binary-encounter-Bethe (BEB) theory on G0W0 levels//ωB97X-D3(BJ) gives gaseous Fe(OH)2 (name: dihydroxoiron) (remark: not checked against measurements) a total electron-impact ionization cross section at 10 eV of 0.0148 Å², a total electron-impact ionization cross section at 12 eV of 0.235 Å², a total electron-impact ionization cross section at 15 eV of 1.12 Å², a total electron-impact ionization cross section at 20 eV of 2.68 Å², a total electron-impact ionization cross section at 30 eV of 4.90 Å² and a total electron-impact ionization cross section at 50 eV of 7.07 Å².
binary-encounter-Bethe (BEB) theory on G0W0 levels//ωB97X-D3(BJ) predicts that gaseous Si(OMe)3(acac) (name: (acetylacetonato)trimethoxysilane) (remark: not checked against measurements) has a total electron-impact ionization cross section at 10 eV of 0.0897 Å², a total electron-impact ionization cross section at 12 eV of 1.16 Å², a total electron-impact ionization cross section at 15 eV of 3.73 Å², a total electron-impact ionization cross section at 20 eV of 10.6 Å², a total electron-impact ionization cross section at 30 eV of 21.1 Å² and a total electron-impact ionization cross section at 50 eV of 30.5 Å².